Simulation summary

crystal  space group  case  theory  remark  result
TiSb₂O₆F₂  P3̄, No. 147  -  r2SCAN+D3(BJ)  doubtful  directional harmonic mean hole mass ⟨1/m_h*⟩⁻¹ 2.968 m0
Cs2LiAlCl6  Fm-3m  at 0.5 GPa  PBE0-1/3  -  theoretical E_g (direct) 6.843 eV
Ga₂AlNAs₂  Imm2, No. 44  uniaxial [100] strain of +1.5%  r2SCAN+D3(BJ)-ATM  -  strain-induced change in total energy 2.132 meV/atom; uniaxial tensile stress (negative in compression) 2.529 GPa
Pb₂AlYMg  P3m1, No. 156  -  r2SCAN  -  theoretical energy band gap 0.00 eV